Computed values

When the reaction N-H* + BuCCH → N-(BuCCH·H)* (BuCCH = 1-hexyne) on amorphous Si₃N₄ with 4.3×10¹⁴ cm⁻² NH₂ and 4.3×10¹⁴ cm⁻² NH (supercell area of 1.16 nm²) is calculated with HSE06-D3(BJ)//r²SCAN+rVV10 (remark: r2SCAN+rVV10 missed its lab check on barriers; its edge-sharing tetrahedra may be unusually reactive; one patch of a glass that a learned potential made; the slab has a lower form), the barrier height measured from the adsorbed state is 1.84 eV and the ETS − E(separated reactants) is 0.97 eV.
When the etch step *Hf + *OH + HCl(g) + H2O(g) → *Hf-Cl + H2O(g) + H2O(g) (HCl turning OH into H2O, with H2O as the proton's relay) on hydroxylated monoclinic HfO₂(001), with 7.6 bridging OH per nm² (cell area 1.06 nm²) is calculated with r²SCAN+rVV10 (remark: not checked against measurements; no saddle was found), the ETS − EIS is 0.00 eV.
When the reaction SiH3(g) + Cl* → SiH3Cl(g) (abstraction by a radical) at a surface Ge atom next to Si on Cl-terminated Si(001)-(2×1) (surface supercell of 2.36 nm²) is calculated with r²SCAN+rVV10 (remark: this method missed its lab check on barriers; no saddle was found), the Ea from the start of the path is 0.00 eV and the max(Ej − Ei) over all states i and later states j of the reaction path, including the desorbed state is 0.25 eV.
We ran rev-vdW-DF2//r²SCAN+rVV10 on the etch step CF4(g) → CF3 (on 1 Ni) + F (on 1 Si) (CF4 breaking its C-F bond) on bare NiSi(010) surface, indexed in Pnma with b as the shortest axis (cell area 1.13 nm²) (remark: not checked against measurements; the surface is metastable, as it has a lower form) and found that its barrier height measured from the adsorbed state is 1.09 eV, its transition-state energy vs. reactants at infinite separation is 0.96 eV, its reverse activation energy is 2.52 eV and its overall activation barrier (maximum energy increase from any state to a subsequent one) is 1.09 eV.
When the reaction acetone → C3H5O* + H* (by C-H scission) on bare tungsten(110) (supercell area of 1.13 nm²) is calculated with r²SCAN+rVV10 (remark: this method missed its lab check on barriers; the adsorbed molecule has a nearly broken bond), the barrier height measured from the adsorbed state is 0.44 eV.
When the reaction Ti(NMe2)4 → Ti(NMe2)3* + NMe2* (Ti(NMe2)4 = tetrakis(dimethylamido)titanium) on bare copper(111) (supercell area of 0.88 nm²) is calculated with rev-vdW-DF2//r²SCAN+rVV10 (remark: r2SCAN+rVV10 missed its lab check on barriers; crowded by its periodic images), the barrier height measured from the adsorbed state is 0.70 eV and the ETS − E(separated reactants) is -0.28 eV.
We ran HSE06-D3(BJ)//r²SCAN+rVV10 on the etch step (*O)SiF3 + HCl(g) → *OH + SiClF3(g) (HCl breaking the last Si-O back bond; once the site has reacted with 1 HF) on amorphous SiO₂ slab with an areal density of 4.1 OH per nm² (Si site, starting bonds (Å): F 1.56, F 1.57, F 1.57, O 1.59, cell 1.45 nm²) (remark: r2SCAN+rVV10 missed its lab check on barriers; one patch of a glass that a learned potential made; one site of one small amorphous model; the surface is metastable, as it has a lower form) and found that its barrier height measured from the adsorbed state is 1.35 eV, its transition-state energy vs. reactants at infinite separation is 1.01 eV and its barrier for the reverse step, starting from the adsorbed products is 0.98 eV.
When the etch step (*Si)SiH2F → *SiF + SiH2(g) (SiH2 leaving) on Si(111) with one H bonded to every outermost Si atom (cell area 1.15 nm²) is calculated with RPBE//r²SCAN+rVV10 (remark: r2SCAN+rVV10 missed its lab check on barriers; the products lie above the transition state; the saddle covers only part of the step), the E_act is 2.46 eV.
When the reaction O-H* + MoOCl4 → O-MoOCl3* + HCl on amorphous Ta₂O₅ with 4.7 OH per 100 Å² of surface (supercell area of 1.27 nm²) is calculated with rev-vdW-DF2//r²SCAN+rVV10 (remark: r2SCAN+rVV10 missed its lab check on barriers; a lower path may exist; a proton moves first, over the path's highest saddle; includes a surface proton's move; one patch of a glass that a learned potential made; other bonds change too; the slab has a lower form), the barrier height measured from the adsorbed state is 0.23 eV.
When the reaction OH* + AcOH → OAc* + H2O (AcOH = acetic acid) on a-WO₃ with 4.1 OH/nm² (W native oxide model) (supercell area of 1.46 nm²) is calculated with optB88-vdW//r²SCAN+rVV10 (remark: r2SCAN+rVV10 missed its lab check on barriers; from a constrained structure, not a true saddle; one patch of a glass that a learned potential made), the barrier height measured from the adsorbed state is 1.19 eV and the ETS − E(separated reactants) is 0.00 eV.
When the reaction O-H* + O-HfCl3* → (O)2HfCl2* + HCl (later ligand exchange; following O-H* + HfCl4 → O-HfCl3* + HCl; the grafted Hf is bonded to two O and one OH of the surface) on hydroxylated monoclinic ZrO₂(001) with 7.5 bridging OH/nm² (surface supercell of 1.07 nm²) is calculated with RPBE//r²SCAN+rVV10 (remark: r2SCAN+rVV10 missed its lab check on barriers; a lower path may exist; the saddle may be that of another motion), the E_act is 1.61 eV, the ΔE‡_rev (adsorbed products) is 0.10 eV and the max(Ej − Ei) over all states i and later states j of the reaction path, including the desorbed state is 1.61 eV.
We ran RPBE//r²SCAN+rVV10 on the reaction PH2C(CH3)3(g) → PHC(CH3)3* + H* (dissociative adsorption; PHC(CH3)3 goes to the Ga atom and H to the As atom) at a threefold atom at the trench's edge and the dimer atom that it bears (bare Ga and bare As) on adsorbate-free GaAs(001)-β2(2×4) (surface supercell of 2.55 nm²) (remark: r2SCAN+rVV10 missed its lab check on barriers) and found that its ΔE‡ (from the adsorbed state) is 1.17 eV, its saddle-point energy relative to the separated reactants is 0.89 eV and its reverse activation energy is 0.51 eV.
When the reaction Sn (second layer) + Si (top layer) → Sn (top layer) + Si (second layer) (direct exchange between the top two layers; the two bonded atoms swap places directly, with no adatom or vacancy to help) on adsorbate-free Si(001)-(2×1) strained biaxially by −1.5% in the surface plane (surface supercell of 2.29 nm²) is calculated with rev-vdW-DF2//r²SCAN+rVV10 (remark: not checked against measurements; a bare dimer is flat rather than buckled in some state; a spin crossing wasn't calculated; a structure isn't fully relaxed; its electronic state is in doubt), the E_act is 0.67 eV, the Ea,rev (from an intermediate) is 1.21 eV and the effective energy barrier (largest climb from any state to any later state on the path) is 0.88 eV.
We ran optB88-vdW//r²SCAN+rVV10 on the reaction Mo(PhEt)2 → C16H19Mo* + H* (by C-H scission, on the surface's metal atoms; Mo(PhEt)2 = bis(ethylbenzene)molybdenum) at a full inhibitor layer of butanethiol (bound by BuSH → C4H9S* + ½ H2; 5.6 per nm²) on clean TiN (100) facet (supercell area of 1.78 nm²) (remark: not checked against measurements; from a constrained structure, not a true saddle; its electronic state is in doubt; the inhibitors move aside, over an unknown barrier; the reference layer relaxed to a lower form) and found that its barrier height measured from the adsorbed state is 4.59 eV.
We ran optB88-vdW//r²SCAN+rVV10 on the reaction Mo(NMe2)4 → Mo(NMe2)3* + NMe2* (Mo(NMe2)4 = tetrakis(dimethylamido)molybdenum) at a full inhibitor layer of acetic acid (bound by AcOH → C2H3O* + O* + ½ H2; 3.9 per nm²), less one molecule per cell, on bare molybdenum(110) (supercell area of 1.54 nm²) (remark: not checked against measurements; its electronic state is in doubt; the adsorbed precursor is ionized, so this holds only at about one per cell) and found that its barrier height measured from the adsorbed state is 0.42 eV.
We ran r²SCAN+rVV10 on the reaction H* + H* → H2(g) (recombinative desorption) at neighbouring atoms of two dimers in one row (Si-H and Si-H) on H:Si₀.₇₅Ge₀.₂₅(001)-2×1 (surface supercell of 2.41 nm²) (remark: this method missed its lab check on barriers; one random arrangement of the alloy) and found that its E_act is 2.35 eV, its ΔE‡_rev (adsorbed products) is 0.06 eV and its max(Ej − Ei) over all states i and later states j of the reaction path, including the desorbed state is 2.35 eV.
We ran HSE06-D3(BJ)//r²SCAN+rVV10 with a ωB97M-V cluster correction on the reaction SiH3(g) + H* → SiH4(g) (abstraction by a radical) at a surface Si atom on H-covered (0001) surface of 4H-SiC (surface supercell of 0.98 nm²) (remark: r2SCAN+rVV10 missed its lab check on barriers; a barrierless path may exist) and found that its ΔE‡ (from the adsorbed state) is 0.31 eV, its saddle-point energy relative to the separated reactants is 0.10 eV, its ΔE‡_rev (adsorbed products) is 0.24 eV and its max(Ej − Ei) over all states i and later states j of the reaction path, including the desorbed state is 0.31 eV.
We ran HSE06-D3(BJ)//r²SCAN+rVV10 with a CCSD(T) cluster correction on the reaction SiH3(g) + Cl* → SiH3Cl(g) (abstraction by a radical) at a surface Ge atom on Cl-passivated Ge(111) (surface supercell of 1.25 nm²) (remark: r2SCAN+rVV10 missed its lab check on barriers) and found that its ΔE‡ (from the adsorbed state) is 0.24 eV and its saddle-point energy relative to the separated reactants is 0.06 eV.
We ran HSE06-D3(BJ)//r²SCAN+rVV10 on the reaction Al(CH3)3(g) + H* → Al(CH3)2* + CH4(g) (exchange with a surface group; the molecule's C atom bonds to the surface group's H atom, and the rest of the molecule stays on the surface) at a surface P atom on H-covered GaP(001)-2×2 (one H on each dimer, 1.18 nm² cell) (remark: not checked against measurements) and found that its ΔE‡ (from the adsorbed state) is 0.88 eV, its saddle-point energy relative to the separated reactants is -0.35 eV and its ΔE‡_rev (adsorbed products) is 0.96 eV.
When the reaction Si-N + NH3 → Si-NH2 + H-N of one molecule with one Si-N bond in amorphous Hf2Si2O5N2 (at one 1.69 Å bond picked as typical, with the attacked Si bonded to 2 O and 2 N, and the leaving N to 3 Si at angles of 120° and 151° to the bond) is calculated with rev-vdW-DF2 on r²SCAN+rVV10 geometries (remark: barely checked against measurements; a learned potential made the glass; other bonds change too; probably about 0.2 eV too low, to judge by coupled cluster on molecules; the search is unsure in glasses with a metal; includes the molecule's move from another atom, where it may react more easily; the attacked bond doesn't fully break), the activation barrier ΔE‡ referenced to the molecule's most stable precursor state at the bond is 3.56 eV.
We ran r²SCAN on r²SCAN+rVV10 geometries on the reaction Al-O + H2O → Al-OH + H-O of one molecule with one Al-O bond in MgAl₂O₄ glass (Al–O scission at a site chosen as representative, 1.91 Å bond, target Al bound to 6 O, leaving-group O shared by 3 Al and 1 Mg at 91°, 95° and 166° to the cleaved bond) (remark: barely checked against measurements; a learned potential made the glass; other bonds change too; probably about 0.2 eV too low, to judge by coupled cluster on molecules; the search is unsure in glasses with a metal; includes the molecule's move from another atom, where it may react more easily) and found that its activation barrier ΔE‡ referenced to the molecule's most stable precursor state at the bond is 2.69 eV.
We ran r²SCAN+rVV10 on the reaction MoF6 → MoF5* + F* on bare Pt(111) (1.07 nm² cell) (remark: this method missed its lab check on barriers; a higher saddle may lie on the way; a structure isn't fully relaxed; its electronic state is in doubt) and found that its barrier height measured from the adsorbed state is 0.88 eV.
We ran optB88-vdW//r²SCAN+rVV10 on the reaction PH2(tBu) → C4H10P* + H* (by P-H scission, with the H going to the surface's O; PH2(tBu) = (tert-butyl)phosphine) on amorphous Al₂O₃ with 7.2 OH per 100 Å² of surface (supercell area of 1.11 nm²) (remark: r2SCAN+rVV10 missed its lab check on barriers; a lower path may exist; one patch of a glass that a learned potential made; the slab has a lower form) and found that its barrier height measured from the adsorbed state is 1.79 eV and its ETS − E(separated reactants) is 0.77 eV.
We ran r²SCAN+rVV10 on the reaction N-H* + N-AlMe(OiPr)* → (N)2Al(OiPr)* + CH4 (later ligand exchange; following N-H* + AlMe2(OiPr) → N-AlMe(OiPr)* + CH4; the grafted Al is bonded to one N and one NH2 of the surface) on NH₂/H-terminated AlN(101̄0), with one NH₂ per surface Al and one H per surface N (surface supercell of 0.93 nm²) (remark: this method missed its lab check on barriers; may be largely strain) and found that its E_act is 1.59 eV and its ΔE‡_rev (adsorbed products) is 1.22 eV.